{"compound": "wurtzite AlN", "space_group": "P63mc", "system": "O on N's site next to interstitial H, charge +1, spin 1/2, about Cs symmetry, nucleus: N with 4 Al at 1.87 to 1.90 Å, 2.33 Å from the atom with the most spin, mean of 2 alike", "method": "PBEsol on HSE06 geometries", "remark": "this charge is never the stable one", "¹⁴N isotropic hyperfine coupling constant [MHz]": 7.21, "¹⁴N anisotropic hyperfine constant b (A∥ = a + 2b) [MHz]": 3.36, "¹⁴N nuclear quadrupole coupling constant [MHz]": 0.20, "net spin within the atom's Voronoi cell [electrons]": 0.063}
{"compound": "β-silicon nitride", "system": "arsenic substituting for silicon (As_Si), charge 0, spin 1/2, about Cs symmetry, nucleus: N with 2 Si at 1.68 to 1.71 Å and 1 As at 1.93 Å, 1.93 Å from the atom with the most spin, mean of 2 alike", "method": "DD-PBE0 on HSE06 geometries", "remark": "this charge is never the stable one", "¹⁴N isotropic hyperfine coupling constant [MHz]": 92.0, "¹⁴N anisotropic hyperfine constant b (A∥ = a + 2b) [MHz]": 11.0, "¹⁴N nuclear quadrupole coupling constant [MHz]": -2.52, "net spin within the atom's Voronoi cell [electrons]": 0.224}